compound	symmetry	case	functional	remark	result
MgFePt2	P4/mmm	+1% biaxial strain in the (001) plane	DFT (r2SCAN)	-	electronic density of states near the Fermi level (within about 0.2 eV) 0.501 states/eV per atom; avg. Fermi velocity v<sub>F</sub> 4.934 10⁵ m/s; spin polarization near the Fermi level -60.83 %; largest local magnetic moment (spin contribution) 3.425 μB; energy difference ΔE with respect to the unstrained lattice 2.335 meV atom⁻¹; average of the two in-plane principal stresses (tension taken as positive) 2.386 GPa
orthorhombic TaVWSi<sub>6</sub>	Fmm2	-	v2-sregTM	-	electronic density of states near the Fermi level (within about 0.2 eV) 0.298 states/eV per atom
cubic ZrPdCuSn	F-43m	-	hybrid DFT (HSE06)	-	electronic density of states near the Fermi level (within about 0.2 eV) 0.298 states/eV per atom; avg. Fermi velocity v<sub>F</sub> 7.724 10⁵ m/s
tetragonal Ni<sub>5</sub>GeSi	P4/mmm	-	DFT (r2SCAN)	-	electronic density of states near the Fermi level (within about 0.2 eV) 0.257 states/eV per atom
AsSbOS2	P4/nmm	-	HSE06+D3(BJ)	-	electronic density of states near the Fermi level (within about 0.2 eV) 0.027 states/eV per atom
orthorhombic W<sub>3</sub>Ag	Immm	-	DFT (r2SCAN)	-	electronic density of states near the Fermi level (within about 0.2 eV) 0.621 states/eV per atom; avg. Fermi velocity v<sub>F</sub> 4.272 10⁵ m/s; Drude ħω_p (rms average over x, y and z) 4.721 eV; orientationally averaged ρλ figure of merit 10.95 10⁻¹⁶ Ω m²
TiPtS2Te2	P3m1	-	hybrid DFT (HSE06)	-	electronic density of states near the Fermi level (within about 0.2 eV) 0.229 states/eV per atom; spin polarization near the Fermi level 54.60 %; largest local magnetic moment (spin contribution) 0.259 μB
hexagonal CaLiAl	P-62m	in the unit cell of CaMgAl	DFT (r2SCAN)	doubtful	electronic density of states near the Fermi level (within about 0.2 eV) 0.925 states/eV per atom